Simulation summary

When Cu(110) with one Cu atom 2.5 Å below the surface replaced by Zn is calculated with RPBE on rescaled rev-vdW-DF2 geometries (remark: the same calculation in rev-vdW-DF2 missed its lab check on pure metals), the substitution energy (Zn taken from solid Zn, Cu returned to solid Cu) is -0.23 eV and the segregation energy (from the like site 3.7 Å deep, negative if this site is favored) is -0.03 eV.
We ran r²SCAN on HSE06 geometries on a native O interstitial adjacent to a native O interstitial in alpha-quartz silica (No. 154) (charge +1, spin 1/2, about C2 symmetry, nucleus: Si with 4 O at 1.59 to 1.64 Å, 2.83 Å from the atom with the most spin, mean of 2 alike) and found that its net spin on the atom (in its Voronoi cell) is 0.000 electrons.
We ran HSE06+rVV10 on r²SCAN+rVV10 geometries on one Sn atom on free-standing monolayer 1H-MoS$_{2}$ with O substituting both S atoms of one column (adsorption site, 81-atom periodic sheet) and found that its highest filled level relative to the vacuum (on the atom's side) is -4.63 eV and its lowest empty level relative to the vacuum (on the atom's side) is -4.22 eV.
We ran r2SCAN on V_O near the a-Al$_{2}$O$_{3}$/a-In$_{3}$GaZn$_{2}$O$_{8}$ interface (1.3 Å into the amorphous Al2O3 from interface 1, total charge +2, reaction: H in the O vacancy + H on a nearby anion → the vacancy + H2) (remark: one path at one site in one model; an end point may not be fully relaxed; may include a change elsewhere in the stack; the path dips below its start; not checked against measurements) and found that its forward barrier is 0.02 eV and its reaction energy (final less initial state) is -0.37 eV.
We ran optB86b-vdW on a parallel bilayer of MoSi2N4 sliding from AbBcBbA BcCaCcB to AbBcBbA CaAbAaC stacking (stacking listed bottom to top, anions in uppercase) (remark: not checked against measurements) and found that its lattice constant (fixed at the lone layer's) is 2.903 Å, its change in the electrostatic potential step (vacuum above minus below) is -274.3 mV, its switchable 2D polarization (half the magnitude of the change in the vertical dipole per area) is 1.214 pC/m, its 2D elastic constant C11 of one layer is 539.1 N/m and its 2D elastic constant C12 of one layer is 155.6 N/m.
When Ru(CH2CHCH) adsorbed on Ru(0001) is calculated with optB88-vdW//rev-vdW-DF2 (remark: the same calculation in rev-vdW-DF2 missed its lab check), the formation energy (against Ru(s), CH4(g) and H2(g)) is 3.45 eV.
When a Cu substitutional in carbon (No. 227) (neutral defect with 3 unpaired electrons, concentration 1 × 10²⁰ cm⁻³, T = 300 K, RTA) is calculated with HSE06 (partly with r²SCAN force constants) + T-matrix and Boltzmann transport (remark: the same calculation in r2SCAN missed its lab check; leaves out scattering by the defect's spin or reorientation; from a small supercell, whose images affect the defect strongly), the phonon frequency (below which 50% of the heat is carried) is 9.8 THz and the phonon mean free path (below which 50% of the heat is carried) is 280 nm.
When the gas-phase dissociative ionization e⁻ + AlH(NHtBu) → AlH⁺ + NHtBu + 2 e⁻ is calculated with CCSD(T)//ωB97X-D3(BJ) (remark: not checked against measurements), the thermochemical threshold energy at 0 K is 11.09 eV.
When the W/o-Hf$_{0.5}$Zr$_{0.5}$O$_{2}$/W stack in short circuit ((001)-oriented Pca2_1 film, (110)-oriented metal) (8 cation planes thick, ordered alloy, bcc W strained to fit the film, abrupt single-domain model, polarization counted from cubic fluorite, with 1/6 O removed for each outermost cation at its top interface, polarized away from the top interface) is calculated with RPBE on r²SCAN+rVV10 geometries (remark: the same calculation in HSE06 missed its lab check), the electron barrier (interface that the polarization points away from) is 1.39 eV, the electron barrier (interface that the polarization points toward) is 1.69 eV, the hole barrier (interface that the polarization points away from) is 2.77 eV and the hole barrier (interface that the polarization points toward) is 2.47 eV.
We ran r2SCAN on a Rh vacancy in rhodium (No. 225) (in a larger periodic cell containing 256 sites) (remark: this method missed its lab check on diffusion in compounds, but not in pure metals) and found that its migration barrier is 1.92 eV.
We ran PBEsol on perovskite-type SrTiO$_{3}$ ((001) film at 0% biaxial strain, space group Cc, pseudocubic axes a ≤ b) (remark: the same calculation in r2SCAN+rVV10 missed its lab check; functionals disagree on how polar it is; the cell is polar, so this may be a frozen ferroelectric's response; its symmetry isn't settled; r2SCAN+rVV10 missed a lab check of how strain shifts anatase's soft mode; omits the quantum motion that keeps real SrTiO3 non-polar) and found that its soft-mode frequency along a is 26 cm-1, its soft-mode frequency along b is 28 cm-1, its soft-mode frequency along c is 26 cm-1, its soft-mode share of the ionic permittivity along a is 0.11, its soft-mode share of the ionic permittivity along b is 0.22 and its soft-mode share of the ionic permittivity along c is 0.36.
We ran B2GP-PLYP-D3(BJ)//ωB97X-D3(BJ) on the electron-attachment-induced cleavage of vapor-phase GaH$_{2}$(OH) into neutral GaH(OH) and the atomic hydrogen anion (remark: not checked against measurements) and found that its thermochemical threshold energy at 0 K is 2.77 eV.
We ran optB88-vdW//rev-vdW-DF2 on the elementary step TiF$_{2}$* + * → TiF* + F* on C54-TiSi$_{2}$(111) with Si termination (remark: this method puts whole depositions too far uphill) and found that its reaction energy (each species adsorbed separately) is 0.03 eV.
We ran HSE06 on r²SCAN geometries on an O atom (bonded to 1 In and 2 Ga; 3.44 Å from the defect) at an O vacancy holding one H (charge -1; as H on metal; the missing O was bonded to 1 In, 2 Ga and 1 Zn; nearest metals Zn at 1.8 Å, Ga at 2.2 Å, Ga at 2.4 Å, In at 2.5 Å and Ga at 2.9 Å) in amorphous InGaZnO4 (remark: such values missed their lab check; a learned potential made the glass; it may ionize in a larger cell; metals trap two of the electrons, and in HSE06 such forms are almost never as stable as charge +1; includes a lasting rearrangement of the glass) and found that its quadrupole coupling C_Q of ¹⁷O is 3.44 MHz.
We ran RPBE//rev-vdW-DF2 on the reaction SiCH3* + H* → CH4* + Si* on Si-terminated tetragonal MoSi2(112) precovered with 14.5 O per nm² (surface cell area 1.24 nm²) (remark: the surface itself rearranges; the layer rearranges into a higher form than its reference, and a lower one may exist; the layer has a lower arrangement that the search missed; may include a further rebuilding of the surface; the products may have a lower form, or attract) and found that its reverse activation barrier from the separately adsorbed products is 1.12 eV.
When Si-Si bond cleavage in Si(SiH$_{3}$)$_{2}$F-SiH$_{3}$ (a cluster model of silicon) by F⁻ in aqueous solution (3 additional explicit water molecules, 1 M etchant, associative mechanism) is calculated with ωB97M-V/SMD//B3LYP-D4 (remark: this method missed its lab check), the electronic energy of the reactant complex relative to the separated reactants is -37.5 kJ/mol, the electronic energy of the first intermediate relative to the separated reactants (adduct) is -65.3 kJ/mol, the electronic energy of the second intermediate relative to the separated reactants (with the bond broken and a new group on the center) is -3.3 kJ/mol, the electronic energy of the third transition state relative to the separated reactants (Si-O forms and H transfer) is 15.9 kJ/mol and the electronic energy of the product complex relative to the separated reactants is -156.2 kJ/mol.
We ran rev-vdW-DF2 on CH2NH2 adsorbed on Al-terminated θ-CuAl2(001) and found that its shortest bond from adsorbate C to surface Al is 2.06 Å, its shortest bond from adsorbate N to surface Al is 2.04 Å, its C-H bond length within the adsorbate is 1.10 Å, its C-N bond length within the adsorbate is 1.52 Å and its N-H bond length within the adsorbate is 1.03 Å.
We ran LAK on r²SCAN geometries on a Zn atom (bonded to 3 O; to 4 O without the defect; 2.52 Å from the defect) at an O vacancy holding one H (charge +1; as H on metal; the missing O was bonded to 1 In and 3 Zn; nearest metals Zn at 1.9 Å, Zn at 1.9 Å, Zn at 2.5 Å, In at 2.7 Å and In at 3.3 Å) in In-Zn-O in the amorphous phase (In:Zn at. ratio 1:3) (remark: such values missed their lab check; a learned potential made the glass; the structure isn't a minimum in HSE06) and found that its quadrupole coupling C_Q of ⁶⁷Zn is 52.7 MHz.
When the aqueous oxidation of the Ge-Si bond of GeH-Si at a corner of a ten-atom cage cut from silicon and capped with H, as on a (111) face, with Si elsewhere (a cluster model of SiGe) by peracetic acid (3 further explicit waters, etchant at 1 mol/L, multistep oxidation) is calculated with ωB97M-V/SMD//B3LYP-D4 (remark: this method missed its lab check; ωB97M-V's barriers for Ge and SiGe are far above those from measured etch rates), the gas-phase electronic part of the Gibbs energy barrier at 25 °C is 104.5 kJ/mol, the continuum solvation part of the Gibbs energy barrier at 25 °C is -41.1 kJ/mol, the zero-point part of the Gibbs energy barrier at 25 °C is -2.4 kJ/mol, the thermal enthalpy part of the Gibbs energy barrier at 25 °C is 0.5 kJ/mol and the entropic (-TΔS) part of the Gibbs energy barrier at 25 °C is 53.8 kJ/mol.
When the wet-etch step in which aqueous HF$_{2}$⁻ cleaves the SiC or SiCO model cluster Si(OH)$_{3}$-CH$_{2}$SiH$_{3}$ at the Si-C bond (1 further explicit water, etchant at 1 mol/L, associative path) is calculated with ωB97M-V/C-PCM//B3LYP-D4 (remark: this method missed its lab check; B3LYP-D4 and ωB97M-V disagree, so the saddle may be misplaced; with so few waters the separated reactants lie too high, so the etchant seems too reactive), the Gibbs energy barrier at 25 °C (largest rise from the reactants or any minimum reached first) is 136.9 kJ/mol and the log10 of the Eyring rate per bond in s⁻¹ (25 °C, 1 mol/L of etchant) is -11.2.
We ran HSE06 (relaxed in HSE06) on F-doped amorphous In-Zn-O (one F_O, In:Zn = 2:1) (on the site of a host O formerly bound to In (2.07 Å), In (2.15 Å), In (2.23 Å) and In (2.52 Å)) (remark: a learned potential made the glass; not checked against measurements; one site in one model; the ion has left its site, so it's more like an interstitial near a neutral vacancy) and found that its transition level below conduction band (+1/-1) is -1.04 eV.
When a free-standing (001) film of 6 cation layers cut from monoclinic (P21/c) HfO2 (2×1 cell, bare, doped with 1 La for Hf and 1 interstitial H per 53 Å² cell, dopants in the second cation layer) is calculated with r²SCAN on r²SCAN+rVV10 geometries (remark: the same calculation in r2SCAN+rVV10 missed its lab check; includes a lasting rearrangement of the host; includes a move of the H to the surface), the segregation energy from the film's middle (negative if favorable) is -0.712 eV per La.
We ran RPBE//rev-vdW-DF2 on an atomic Ti adlayer on Si-terminated TiSi(210) (b < c < a) (surface cell area 0.97 nm²) (remark: not checked against measurements) and found that its mean formation energy per adsorbate (1.0 per nm², against Ti(s)) is 1.08 eV and its mean formation energy per adsorbate (16.4 per nm², against Ti(s)) is 0.28 eV.
We ran r²SCAN+rVV10 on anatase TiO$_{2}$ (001) (bulk I41/amd, free-standing slab, 6 cation layers) (2×2 cell, with 1 × (3 O replaced by 2 N) on each face per 57 Å² cell) (remark: not checked against measurements) and found that its change from the bulk in the spacing between cation layers 1 and 2 (counted from the surface, mean of both faces) is -7.8 %, its change from the bulk in the spacing between cation layers 2 and 3 (counted from the surface, mean of both faces) is 0.1 % and its change from the bulk in the spacing between cation layers 3 and 4 (counted from the surface, mean of both faces) is 0.4 %.
When Nd2CuO4-type La$_{2}$PdO$_{4}$ (crystal structure from r2SCAN) is calculated with r2SCAN (remark: it has a gap, or nearly one, in some functional, so may be no metal), the mean Fermi velocity is 3.86 ×10⁵ m/s.
When an In atom (bonded to 6 O at 2.14 to 2.30 Å) in a-In–Ga–Zn–O with cation ratio In:Ga:Zn = 3:1:1 (defect-free quenched configuration #2) is calculated with LAK on r²SCAN geometries (remark: such values missed their lab check, which had only other elements; a learned potential made the glass), the quadrupole coupling C_Q of ¹¹⁵In is 161 MHz.
When the reaction SiH3CH3(g) → SiH2CH3* + H* (dissociative adsorption; SiH2CH3 goes to the As atom and H to the Si atom) at the two atoms of one dimer (bare Si and bare As) on clean Si(001) 2×1 (2.36 nm² surface cell) is calculated with transition-state theory on HSE06-D3(BJ)//r²SCAN+rVV10 (remark: r2SCAN+rVV10 missed its lab check on barriers; its electronic state is in doubt), the log10 of the rate constant of crossing the barrier in s⁻¹ (from the adsorbed state, 800 °C) is 8.7 and the log10 of the rate constant of crossing the barrier in s⁻¹ (from the adsorbed state, 1000 °C) is 9.2.
When F-atom loss on electron ionization of gaseous TaF$_{2}$Cl$_{3}$ (products: TaFCl$_{3}$⁺ + F + 2 e⁻) is calculated with PBE0-D3(BJ)//ωB97X-D3(BJ) (remark: not checked against measurements), the thermochemical threshold energy at 0 K is 12.67 eV.
When interstitial H in amorphous In-Ga-Zn oxide (In:Ga:Zn = 1:1:4) (charge -1, with H bonded to Ga at 1.59 Å, In at 2.21 Å, and 2.54 Å from the nearest O) is calculated with r2SCAN (remark: a learned potential made the glass; this method's wavenumbers just missed their lab check), the highest harmonic wavenumber of H is 1802 cm-1 and the Bader charge of H is -0.45 e.
We ran B2GP-PLYP-D3(BJ)//ωB97X-D3(BJ) on the gas-phase ion-pair dissociation e⁻ + NiHCl → NiH⁺ + Cl⁻ + e⁻ (remark: not checked against measurements) and found that its thermochemical threshold energy at 0 K is 8.40 eV.
We ran r2SCAN on P on O's site in wurtzite ZnO (P63mc) (remark: this charge state isn't settled) and found that its local moment on the P atom (charge +4, in its PAW sphere) is 0.07 μB and its local moment on the P atom (charge 0, in its PAW sphere) is 0.27 μB.
When the reaction SiHCl3(g) → SiHCl2* + Cl* (dissociative adsorption; SiHCl2 goes to the Ge atom and Cl to the Si atom) at the two atoms of one dimer (bare Ge and bare Si) on otherwise hydrogen-covered germanium (001)-(2×1) surface (2.56 nm² surface cell) is calculated with transition-state theory on HSE06-D3(BJ)//r²SCAN+rVV10 with a ωB97M-V cluster correction (remark: r2SCAN+rVV10 missed its lab check on barriers), the log10 of the rate of crossing the barrier in s⁻¹ (from the gas at 1 Torr, per free site, 300 °C) is 2.1, the log10 of the rate of crossing the barrier in s⁻¹ (from the gas at 1 Torr, per free site, 400 °C) is 2.0, the log10 of the rate of crossing the barrier in s⁻¹ (from the gas at 1 Torr, per free site, 500 °C) is 1.9, the log10 of the rate constant of crossing the barrier in s⁻¹ (from the adsorbed state, 300 °C) is 8.4, the log10 of the rate constant of crossing the barrier in s⁻¹ (from the adsorbed state, 400 °C) is 8.9 and the log10 of the rate constant of crossing the barrier in s⁻¹ (from the adsorbed state, 500 °C) is 9.2.